Formula	Symmetry	Case	measured	Functional	Remark	Computed band gap [eV]
HgY2P2Br2	R3m, no. 160	-	-	DFT (PBE)	-	0.00
PbPSe3	P2_1/c, no. 14	-	band gap 1.88 eV	r²SCANh	doubtful: the k-points may have missed a band edge, or a crossing of bands	2.46
rhombohedral FeBiO3	-	-	-	HSE06 hybrid DFT	-	3.27
Hf2GeSiO8	I-4m2, no. 119	lattice fixed to that of Hf2SnSiO8	-	B3LYP	-	6.44
Al5Nb	P6_322, no. 182	-	-	LAK	-	0.00
AlTaO4	P-4m2	-	-	GW (G0W0@LDA)	-	4.93
TaSbO5	I4mm, no. 107	-	-	HSE06@PBE	-	3.81
NiCo2Fe3	P4/mmm, no. 123	+3.6% shear, axes [100] and [001]	-	DFT (PBEsol)	-	0.00
In2S3	R-3c	-	In2S3 (I41/amd): band gap 2.1 eV	GLLB-SC	-	1.69
NbTa5N6	Cm, no. 8	external pressure of 10 GPa	-	r2SCAN meta-GGA	-	0.00
Ge2TeSe	Pmc2_1, no. 26	-	-	HSE06 hybrid DFT	-	0.88
Ag	R-3m, no. 166	external pressure of 4 GPa	Ag (Fm-3m) at ambient pressure: band gap 0 eV (a metal, no gap)	SCC-DFTB (tight binding)	-	0.00
Fe2MoB4	Immm, no. 71	uniaxial strain ε = -0.5% along [010]	-	DFT-LDA	-	0.00
In5Y3N8	Cmm2, no. 35	-	-	HSE03	-	1.91
HfSnO4	P4/mmm	-	-	GW (G0W0@PBE)	-	1.94
MgTi11Si8	P4/m	+1.6% biaxial strain in the (001) plane	-	r2SCAN meta-GGA	-	0.00